Measurements on S3Tm2 (cubic) find a band gap of 2.43 eV. Calculations on S3Tm2 in #189 with GW (G0W0 from r²SCAN) (remark: 4f levels left out) yield a theoretical electronic band gap of 2.27 eV.

Calculations on B2NiO4 in #15 with hybrid DFT (HSE06) yield a theoretical electronic band gap of 5.32 eV.

Calculations on AlO5W in #4 with r²SCAN+rVV10 yield a theoretical electronic band gap of 0.13 eV.

With hybrid DFT (HSE06), we obtain for Cl4Cu2Mn in #121 a theoretical electronic band gap of 3.14 eV.

Calculations on Be4BP in Pnma with hybrid DFT (HSE06) yield a theoretical electronic band gap of 0.00 eV.

Calculations on FNO2Zn4 in #7 with hybrid DFT (HSE06) yield a theoretical electronic band gap of 2.23 eV.

With r²SCAN+U, we obtain for Au2Mn2O5 in #12 a theoretical electronic band gap of 0.12 eV.

With HSE06+D3, we obtain for NdFeTe3 in Pnma (remark: 4f levels left out) a theoretical electronic band gap of 0.00 eV.

With DFT (r2SCAN), we obtain for Ni8Si2Zn in #71 a theoretical electronic band gap of 0.00 eV.

With DFT (r2SCAN), we obtain for Ge2Mn2Sm in #11 (remark: 4f levels left out) a theoretical electronic band gap of 0.00 eV.

With GW (G0W0 from HSE06), we obtain for AgF24Ga4K2Mg4NO in #6 (start: HSE06) a theoretical electronic band gap of 6.45 eV.

With r²SCAN+U+rVV10, we obtain for Fe3Si4O12 in P1 a theoretical electronic band gap of 1.25 eV.